Simulation summary

Q: What does DFT-r2SCAN give for HfGe in Cmcm?
A: The mass density is 11.51 g cm⁻³, the formation energy ΔEcp relative to the most competing phases is 23 meV atom⁻¹, the E_coh is 5.79 eV/atom and the density of states at the Fermi level is 0.30 per eV per atom.

Task: estimate the anisotropic Eliashberg theory in r2SCAN result for Ni3ZnN in Cmcm.
Answer: anisotropic Eliashberg Tc (r2SCAN, with any spin-orbit correction) 0.0 K

Task: estimate the HSE06+D3 result for GaSeCl in P3m1.
Answer: theoretical Eg^SOC 3.22 eV and formation energy ΔEcp relative to the most competing phases 10 meV atom⁻¹

Q: What does DFT-r2SCAN give for Pd2CuZn2Al in Pmc21?
A: The lowest Drude plasma frequency in any crystal direction is 6.77 eV, the max. eigenvalue of the ωp tensor is 7.17 eV, the Drude plasma frequency for E ∥ a is 6.77 eV, the plasma frequency along the b axis is 7.07 eV, the c-axis plasma energy ħω_p is 7.17 eV and the root-mean-square Fermi speed ⟨v_F²⟩^(1/2) is 9.18 10⁵ m/s.

Q: What does DFT-r2SCAN give for YbLiH3 in Pnma?
A: The net spin moment is 0.00 μB per atom.

Task: estimate the DFT-r2SCAN result for the (100) surface of ZrB12 in Fm-3m.
Answer: surface energy σ 2.63 J m-2

Task: estimate the r2SCAN+U result for CuPbGe2O6 in P21/c.
Answer: atomic volume 12.7 Å³/atom

Q: What does r2SCAN+rVV10 give for BeRbP in Pnma?
A: The mass density is 2.87 g cm⁻³, the formation energy ΔEcp relative to the most competing phases is -110 meV atom⁻¹ and the E_coh is 3.35 eV/atom.

Q: What does DFT-r2SCAN give for HfTe2O6 in C2/m?
A: The E_f is -1.89 eV/atom.

Q: What does r2SCAN+U give for MnCo2NiAg4O8 in P312?
A: The shear elastic modulus is 51 GPa and the Young's modulus of elasticity is 138 GPa.

Task: estimate the r2SCANh result for MoTiHgO6 in Pbcn.
Answer: E_f -2.10 eV/atom

Task: estimate the r2SCAN+U result for Ni6O7 in P-1.
Answer: mass density 6.22 g cm⁻³ and formation energy ΔEcp relative to the most competing phases 56 meV atom⁻¹

Q: What does DFT-r2SCAN give for stannous metaphosphate in R-3?
A: The shear elastic modulus is 50 GPa and the Young's modulus of elasticity is 117 GPa.

Q: What does DFT-HSE06 give for CaSnO3 in Pnma?
A: The net spin moment is 0.00 μB per atom.

Task: estimate the DFT-r2SCAN result for RuOsIr4Zn2Ga4Ge4 in Pnn2.
Answer: bulk modulus B0 181 GPa

Q: What does DFT-r2SCAN give for the (102) facet of Cu2SCl in I-42d?
A: The surface energy σ is 0.34 J m-2.

Task: estimate the r2SCAN+rVV10 result for Y2SeI2 in P-3m1.
Answer: photon-energy span of the hyperbolic band 1.10 eV, chroma C* 12, CIELAB lightness 58, a* 10, b* -7 and smallest principal value of ħω_p 0.24 eV

Task: estimate the r2SCAN+U result for Ni2Ba3O6 in R-3c (remark: the magnetic order is undecided).
Answer: largest atomic magnetic moment 1.69 μ_B, magnetic polarization J 0.15 T and energy advantage of parallel spin alignment over the best alternative arrangement 0.0 meV per magnetic atom

Task: estimate the r2SCAN+rVV10 result for Ge3Te2Se in P-3m1.
Answer: E_f -0.06 eV/atom

Q: What does r2SCAN+rVV10 give for NaSrHgBi in Amm2?
A: The net spin moment is 0.00 μB per atom.

Task: estimate the r2SCAN+rVV10 result for TaAu2CuTe4 in P-42m.
Answer: net spin moment 0.00 μB per atom

Task: estimate the strained cells' levels (r2SCAN, without spin-orbit coupling) result for BiNiLa in F-43m (temperature: 900, bands: hse06, carriers: electrons, doping: 19).
Answer: electron deformation potential 0.9 eV

Q: What does optB86b-vdW give for distrontium nitride in R-3m?
A: The barrier height for layer gliding is 0.71 meV Å⁻² and the interlayer sliding barrier (at the harder gap if there are two) is 0.71 meV Å⁻².

Q: What does Boltzmann equation in PET-MAD, on a structure that the potential relaxed and DFT didn't give for MoWNbY4LaO16 in P-1 (temperature: 300)?
A: The fractional contribution of the wave-like channel to κph at T = 300 K from the BTE using a machine-learning potential (MLP) is 30.00 %, the proportion of heat-carrying phonon scattering due to 4-phonon interactions at 300 K (Peierls-Boltzmann equation, machine-learning force field) is 3.0 %, the mean free path above which phonons carry half of the heat at 300 K (Boltzmann transport, machine-learned potential) is 8.7 nm, the κph(300 K) along a from Boltzmann transport with a machine-learned force field is 1.95 W/m-K, the lattice thermal conductivity κb at 300 K from BTE calculations with an ML potential is 1.85 W/m-K and the phonon thermal conductivity along the c axis at 300 K from the BTE with an ML potential is 2.35 W/m-K.